Formula; Space group; Case; Functional; Remark; Result; experiment
rhombohedral Ru₂IrNiSi₈; R3m; under 15 GPa pressure; PBE; -; density of states within about 0.4 eV of the Fermi level 0.341 states/eV per atom; -
tetragonal IrV; -; -; PBE; -; density of states within about 0.4 eV of the Fermi level 1.090 states/eV per atom; -
monoclinic ZrTiN₂; C2/m; -; PBEsol; -; density of states within about 0.4 eV of the Fermi level 0.392 states/eV per atom; -
orthorhombic Ti₃VGe₄Si₄; Imm2; same cell size and shape as VMo₃Ge₄Si₄; PBE; -; density of states within about 0.4 eV of the Fermi level 0.670 states/eV per atom; -
LuSbP; C2; -; PBEsol; -; density of states within about 0.4 eV of the Fermi level 0.243 states/eV per atom; -
monoclinic ZrMoPt₄Si₆; Pm; uniaxial strain ∥ [001]: +1.5%, transverse dimensions constant; WC; -; density of states within about 0.4 eV of the Fermi level 0.290 states/eV per atom; -
monoclinic Hf₇ZrC₈; C2/m; -; r2SCAN; -; density of states within about 0.4 eV of the Fermi level 0.121 states/eV per atom; -
orthorhombic WIrO₄; Pmmm; -; PBEsol; doubtful: the average over energy may be far from the value at the Fermi level itself, and can even change the other way; density of states within about 0.4 eV of the Fermi level 0.473 states/eV per atom; -
tetragonal Pb₃Hf₂NbO₉; P4/mmm; -; PBE; doubtful; density of states within about 0.4 eV of the Fermi level 0.210 states/eV per atom; -
orthorhombic Ni₂Ge; -; under biaxial strain of +0.5% in the (100) plane; PBE; -; "density of states within about 0.4 eV of the Fermi level 0.503 states/eV per atom; energy relative to the unstrained cell 0.347 meV/atom; mean in-plane stress, positive in tension 1.098 GPa"; -
tetragonal CoNi₃Si₈; P4/mmm; -; revTPSS; -; density of states within about 0.4 eV of the Fermi level 0.208 states/eV per atom; -
Hf2Ti3Mo3N8; Pm; at 5 GPa; PBEsol; -; density of states within about 0.4 eV of the Fermi level 0.367 states/eV per atom; -
trigonal SnReS₂Se₂; P3m1; -; PW91; -; density of states within about 0.4 eV of the Fermi level 0.476 states/eV per atom; -
cubic Cu₄Cd₄AsP₃; P4̄3m; same cell size and shape as Cu₄Zn₄AsP₃; r2SCAN; -; density of states within about 0.4 eV of the Fermi level 0.032 states/eV per atom; -
Pt5S7Se3; P3m1; P3m1 order with 20% unlike pairs; r2SCAN+rVV10; -; density of states within about 0.4 eV of the Fermi level 0.121 states/eV per atom; -
hexagonal Ti₁₂In₂GaSn; P6̄m2; -; optB88-vdW; -; density of states within about 0.4 eV of the Fermi level 1.145 states/eV per atom; -
VSn3S6Se2; P2/m; +0.8% biaxial strain in the (001) plane; PBE+D3(BJ); -; "density of states within about 0.4 eV of the Fermi level 0.366 states/eV per atom; spin polarisation near the Fermi level 48.66 %; largest spin moment on one atom 0.843 μB; energy relative to the unstrained cell 1.154 meV/atom; mean in-plane stress, positive in tension 0.956 GPa"; -
monoclinic Hf₂ZrCN₂; C2/m; Immm configuration; PBE; -; "density of states within about 0.4 eV of the Fermi level 0.270 states/eV per atom; energy relative to the C2 order 1.145 meV/atom"; -
cubic ThB₁₂; Fm3̄m; under biaxial strain of +1.2% in the (111) plane; PBEsol; -; "density of states within about 0.4 eV of the Fermi level 0.131 states/eV per atom; energy relative to the unstrained cell 4.441 meV/atom; mean in-plane stress, positive in tension 7.088 GPa"; -
orthorhombic Co₃Al₂GeO₈; Imm2; -2.25% axial strain in the [100] direction; PBE; doubtful; "density of states within about 0.4 eV of the Fermi level 0.386 states/eV per atom; spin polarisation near the Fermi level 4.44 %"; -
Bi-I; -; -; PBE; -; "density of states within about 0.4 eV of the Fermi level 0.188 states/eV per atom; energy relative to the C2/m structure -49.60 meV/atom"; -
HfZr2NbO8; P-4m2; +3% uniaxial strain along [100], other dimensions held; PBEsol; doubtful; density of states within about 0.4 eV of the Fermi level 0.249 states/eV per atom; -
monoclinic RuCo₄Si₁₀; C2/m; under 8 GPa pressure; PBEsol; -; density of states within about 0.4 eV of the Fermi level 0.296 states/eV per atom; -
orthorhombic Ag₂InGaTe₄; Ama2; +2% equibiaxial strain in (001), other strain components zero; PBE; -; "density of states within about 0.4 eV of the Fermi level 0.214 states/eV per atom; energy relative to the unstrained cell 6.145 meV/atom; mean in-plane stress, positive in tension 1.419 GPa"; -
tetragonal Ca₃AsBiO₇; I4mm; -; WC; -; density of states within about 0.4 eV of the Fermi level 0.119 states/eV per atom; -
TiTaC2; P4/mmm; -; RPBE; -; density of states within about 0.4 eV of the Fermi level 0.286 states/eV per atom; -
monoclinic Hf₃CN₂; P2/m; under biaxial strain of +3% in the (100) plane; SCAN; -; density of states within about 0.4 eV of the Fermi level 0.260 states/eV per atom; -
monoclinic HfZr₃Si₄; Pm; same cell size and shape as HfTi₃Si₄; LDA; -; density of states within about 0.4 eV of the Fermi level 0.244 states/eV per atom; -
monoclinic CoFe; C2/m; -; PBEsol; -; "density of states within about 0.4 eV of the Fermi level 0.913 states/eV per atom; spin polarisation near the Fermi level -49.69 %; largest spin moment on one atom 2.590 μB"; CoFe (Pm-3m): ordered moment 2.9 μB (for Fe, ordered alloy, neutron diffraction and magnetometer)
monoclinic CoPdNi₂Si₈; Cm; under biaxial strain of -1.6% in the (001) plane; PBEsol; -; "density of states within about 0.4 eV of the Fermi level 0.221 states/eV per atom; energy relative to the unstrained cell 4.272 meV/atom; mean in-plane stress, positive in tension -3.209 GPa"; -
monoclinic WVO₄; Pc; same cell size and shape as TiVO₄; PBEsol; doubtful: the average over energy may be far from the value at the Fermi level itself, and can even change the other way; density of states within about 0.4 eV of the Fermi level 0.426 states/eV per atom; -
tetragonal RbAgCuBr₄; P4/nmm; -; r2SCAN; -; "density of states within about 0.4 eV of the Fermi level 0.193 states/eV per atom; energy relative to the I-4m2 order 30.45 meV/atom"; -